Calculated properties

Crystal  Space group  System  Method  Electron v_d,max [10⁷ cm/s]  Field required for 90% of maximum electron velocity [kV/cm]  Field strength at which the electron drift velocity v_d peaks [kV/cm]  (v_peak − v_d(2E_peak))/v_peak for electrons [%]  Electron drift velocity at 100 kV/cm [10⁷ cm/s]  Average energy per electron in an electric field of 100 kV/cm [eV]
ZnGaAlAs2Se  P3m1, no. 156  bands: hse06, direction: fastest, kelvin: 300, field: 100, length: 50  ensemble Monte Carlo (on r2SCAN's valleys corrected by HSE06)  2.05  10  15  28  0.93  0.751